InAl11O17 in P63/mmc, at 600 K | DFT (r2SCAN) | lattice thermal conductivity within one 100 nm grain (a) 4.3 W/(m K) | lattice thermal conductivity within one 100 nm grain (b) 4.3 W/(m K) | lattice thermal conductivity within one 100 nm grain (c) 2.0 W/(m K)
Sr2PdIrO6 in C2/m, at 300 K | DFT (r2SCAN) | lattice thermal conductivity within one 100 nm grain (a) 2.9 W/(m K) | lattice thermal conductivity within one 100 nm grain (b) 4.2 W/(m K) | lattice thermal conductivity within one 100 nm grain (c) 5.0 W/(m K)
Rb2CoS2 in Ibam, 300 K | r2SCAN+rVV10 | lattice thermal conductivity within one 100 nm grain (a) 1.0 W/(m K) | lattice thermal conductivity within one 100 nm grain (b) 0.66 W/(m K) | lattice thermal conductivity within one 100 nm grain (c) 1.8 W/(m K)
Hg2SiTe4 in I-4, 300 K | r2SCAN+rVV10 | lattice thermal conductivity within one 100 nm grain (a) 0.77 W/(m K) | lattice thermal conductivity within one 100 nm grain (b) 0.77 W/(m K) | lattice thermal conductivity within one 100 nm grain (c) 0.41 W/(m K)
CaBe2As2 in P-3m1, 300 K | DFT (r2SCAN) | lattice thermal conductivity within one 100 nm grain (a) 20 W/(m K) | lattice thermal conductivity within one 100 nm grain (b) 20 W/(m K) | lattice thermal conductivity within one 100 nm grain (c) 9.5 W/(m K)
Hf3Ge in P4_2/n, 600 K | DFT (r2SCAN) (remark: metallic, and in good metals electrons carry most of the heat; the lattice part leaves out scattering by electrons, so may be too high) | lattice thermal conductivity within one 100 nm grain (a) 0.92 W/(m K) | lattice thermal conductivity within one 100 nm grain (b) 0.92 W/(m K) | lattice thermal conductivity within one 100 nm grain (c) 1.3 W/(m K)
Rb2Sn(IO3)6 in R-3, 600 K | DFT (r2SCAN) | lattice thermal conductivity within one 100 nm grain (a) 0.81 W/(m K) | lattice thermal conductivity within one 100 nm grain (b) 0.81 W/(m K) | lattice thermal conductivity within one 100 nm grain (c) 0.84 W/(m K)
MgMnO3 in R-3, 300 K | r2SCAN+U | lattice thermal conductivity within one 100 nm grain (a) 14 W/(m K) | lattice thermal conductivity within one 100 nm grain (b) 14 W/(m K) | lattice thermal conductivity within one 100 nm grain (c) 9.6 W/(m K)
Ca2ZnN2 in I4/mmm, at 300 K | DFT (r2SCAN) | lattice thermal conductivity within one 100 nm grain (a) 6.9 W/(m K) | lattice thermal conductivity within one 100 nm grain (b) 6.9 W/(m K) | lattice thermal conductivity within one 100 nm grain (c) 10 W/(m K)
RhNbO4 in P2/c, at 300 K | DFT (r2SCAN) | lattice thermal conductivity within one 100 nm grain (a) 7.0 W/(m K) | lattice thermal conductivity within one 100 nm grain (b) 6.7 W/(m K) | lattice thermal conductivity within one 100 nm grain (c) 12 W/(m K)
K3NpO4(O2) in P2_1/c, 300 K | DFT (r2SCAN) | lattice thermal conductivity within one 100 nm grain (a) 1.2 W/(m K) | lattice thermal conductivity within one 100 nm grain (b) 1.3 W/(m K) | lattice thermal conductivity within one 100 nm grain (c) 1.0 W/(m K)
Gd7LuO12 in I212121, at 600 K | DFT (r2SCAN) | lattice thermal conductivity within one 100 nm grain (a) 3.2 W/(m K) | lattice thermal conductivity within one 100 nm grain (b) 3.2 W/(m K) | lattice thermal conductivity within one 100 nm grain (c) 3.1 W/(m K)
LiPdGaF6 in P-31c, 300 K | DFT (r2SCAN) | lattice thermal conductivity within one 100 nm grain (a) 4.0 W/(m K) | lattice thermal conductivity within one 100 nm grain (b) 4.0 W/(m K) | lattice thermal conductivity within one 100 nm grain (c) 4.2 W/(m K)
CuAlSeS in I212121, at 600 K | DFT (r2SCAN) | lattice thermal conductivity within one 100 nm grain (a) 1.5 W/(m K) | lattice thermal conductivity within one 100 nm grain (b) 1.4 W/(m K) | lattice thermal conductivity within one 100 nm grain (c) 1.4 W/(m K)
YSbSe3 in P2_1/m, 600 K | r2SCAN+rVV10 | lattice thermal conductivity within one 100 nm grain (a) 1.2 W/(m K) | lattice thermal conductivity within one 100 nm grain (b) 2.2 W/(m K) | lattice thermal conductivity within one 100 nm grain (c) 0.31 W/(m K)
NdCrOS2 in C2/m, 300 K | DFT (r2SCAN) | lattice thermal conductivity within one 100 nm grain (a) 4.0 W/(m K) | lattice thermal conductivity within one 100 nm grain (b) 8.3 W/(m K) | lattice thermal conductivity within one 100 nm grain (c) 3.2 W/(m K)
Cu(IO3)2·2H2O in P2_1/c, 300 K | r2SCAN+rVV10 | lattice thermal conductivity within one 100 nm grain (a) 2.3 W/(m K) | lattice thermal conductivity within one 100 nm grain (b) 1.7 W/(m K) | lattice thermal conductivity within one 100 nm grain (c) 1.9 W/(m K)
Ag2BeSnTe4 in I-42m, at 300 K | r2SCAN+rVV10 | lattice thermal conductivity within one 100 nm grain (a) 1.4 W/(m K) | lattice thermal conductivity within one 100 nm grain (b) 1.4 W/(m K) | lattice thermal conductivity within one 100 nm grain (c) 0.88 W/(m K)
GdBi2AuO6 in P2/m, at 600 K | DFT (r2SCAN) | lattice thermal conductivity within one 100 nm grain (a) 2.0 W/(m K) | lattice thermal conductivity within one 100 nm grain (b) 2.5 W/(m K) | lattice thermal conductivity within one 100 nm grain (c) 2.3 W/(m K)
K2Zn3(SeO3)4 in C2/c, 300 K | DFT (r2SCAN) | lattice thermal conductivity within one 100 nm grain (a) 0.48 W/(m K) | lattice thermal conductivity within one 100 nm grain (b) 0.73 W/(m K) | lattice thermal conductivity within one 100 nm grain (c) 0.73 W/(m K)
NaTiO(AsO4) in P21/c, at 300 K | DFT (r2SCAN) | lattice thermal conductivity within one 100 nm grain (a) 2.3 W/(m K) | lattice thermal conductivity within one 100 nm grain (b) 2.3 W/(m K) | lattice thermal conductivity within one 100 nm grain (c) 2.4 W/(m K)
GaCrO3 in C2/c, 600 K | r2SCAN+U | lattice thermal conductivity within one 100 nm grain (a) 5.2 W/(m K) | lattice thermal conductivity within one 100 nm grain (b) 6.8 W/(m K) | lattice thermal conductivity within one 100 nm grain (c) 9.3 W/(m K)
Y4GeO8 in Pnma, 300 K | DFT (r2SCAN) | lattice thermal conductivity within one 100 nm grain (a) 2.0 W/(m K) | lattice thermal conductivity within one 100 nm grain (b) 3.4 W/(m K) | lattice thermal conductivity within one 100 nm grain (c) 3.3 W/(m K)
CsAuTe in Pmma, at 300 K | r2SCAN+rVV10 | lattice thermal conductivity within one 100 nm grain (a) 0.58 W/(m K) | lattice thermal conductivity within one 100 nm grain (b) 0.26 W/(m K) | lattice thermal conductivity within one 100 nm grain (c) 0.31 W/(m K)